First-principles data

Crystal; Symmetry; System; Method; Remark; Result
GaNaSTe; Ima2; P = 4.5 GPa; r2SCAN; doubtful: two programs disagree under PBEsol; volume 22.2 Å³/atom
InAl3Zn4Rh4Ir4; P-42m; -; r2SCAN+SOC; doubtful; density of states within about 0.4 eV of the Fermi level 0.294 states/eV per atom
C6H6Cl6FeO9Ru2; P-1; P = 1.5 GPa; rVV10; -; calculated band gap 0.59 eV
CuIr3Zr2Si4; P-4m2; under biaxial strain of +3% in the (001) plane; r2SCAN+SOC; -; density of states within about 0.2 eV of the Fermi level 0.452 states/eV per atom
Ge7C; Pmm2; +3% biaxial strain in the (010) plane, other dimensions held; HSE06; -; density of states within about 0.2 eV of the Fermi level 0.022 states/eV per atom
Ba2CaTaO6; C2/m; -0.5% biaxial strain in the (001) plane; PBEsol; -; "density of states within about 0.2 eV of the Fermi level 0.964 states/eV per atom; energy relative to the unstrained cell 0.437 meV/atom; mean in-plane stress, positive in tension -0.817 GPa"
Si2Ge3C; P3m1; -; MACE-MPA-0 (machine-learned potential); -; "shear modulus (Hill average) 32.16 GPa; Young's modulus (Hill average) 86.13 GPa; elastic constant C11 132.2 GPa; elastic constant C12 69.67 GPa; elastic constant C13 58.74 GPa; elastic constant C33 166.1 GPa"
CIAs; Pmmn; -; HSE06+D3; -; calculated band gap 3.27 eV
Pd9CrTa2; P4/mmm; -; SevenNet-l3i5 (machine-learned potential); -; "elastic constant C44 69.70 GPa; Poisson's ratio (Hill average) 0.340; longitudinal speed of sound in a polycrystal 4.448 km/s; transverse speed of sound in a polycrystal 2.189 km/s; elastic Debye temperature 293.6 K"
Ti3Sc2N4; P-3m1; -; LDA; doubtful; density of states within about 0.2 eV of the Fermi level 0.421 states/eV per atom
MnZrGe; I4/mmm; -; PBEsol; -; "density of states within about 0.2 eV of the Fermi level 0.730 states/eV per atom; spin polarisation near the Fermi level 29.01 %; largest spin moment on one atom 1.818 μB"
Sn2Cu2PtCoZr2; P-4m2; -; PBEsol; -; lowest optical phonon at the zone centre (negative if imaginary) 25.08 cm⁻¹
C2H8N2; P21/c; P = 2 GPa; rVV10; -; electron effective mass 0.58 m_e
Cu2KRb3Sb2; Pm; -3.6% [100] uniaxial strain, lateral dimensions fixed; HSE06; -; calculated band gap 1.80 eV
In2Al2BaO7; P63/m; P = 4.5 GPa; MACE-MPA-0 (machine-learned potential); -; volume 14.0 Å³/atom
AuMn5; P-62m; -; PBEsol; -; "elastic constant C13 158.0 GPa; elastic constant C44 134.2 GPa; largest spin moment on one atom 0.250 μB; Poisson's ratio (Hill average) 0.297; longitudinal speed of sound in a polycrystal 6.085 km/s; transverse speed of sound in a polycrystal 3.272 km/s"
CsB3S5; P1; [100] axis strained uniaxially by +3%; HSE06; -; "longest distance from Cs to its first shell of neighbours 4.400 Å; mean transverse strain -0.950 %"
Al3Co4Ni2; P-3m1; in the Ti2Co4Al3 lattice; r2SCAN; -; bulk modulus 102 GPa
AlMn3Ta2; Cmmm; under biaxial strain of +1.2% in the (001) plane; PBEsol+DMFT; -; "largest lasting moment of a d shell in the paramagnet 0.675 μB; largest instantaneous moment of a d shell 1.958 μB; mass enhancement of the quasiparticles 1.649"
AlIn3N2As2; Cm; -; r2SCAN; -; volume 19.6 Å³/atom
MgCu2Cl4; Ama2; -; HSE06; -; calculated band gap 2.93 eV
Cd4Rh3Ru3Cr2; Pmmm; -; MACE-MPA-0 (machine-learned potential); without LO-TO splitting; highest zone-center phonon 257 cm-1
Al3Ir2Mn; P4/mmm; under biaxial strain of -1.2% in the (110) plane; rMS-RPBEl; -; "density of states within about 0.2 eV of the Fermi level 0.323 states/eV per atom; spin polarisation near the Fermi level -68.70 %; largest spin moment on one atom 1.627 μB"
Zn2CrAl3O8; R-3m; -; HSE06; -; calculated band gap 5.17 eV